crystal; space group; method; DOS within ~0.4 eV of EF [states/eV per atom]
Ti3TaNb2W3Al3; Cmm2; rSCAN; 0.535
As4Se3O4; Amm2; mTASK; 0.050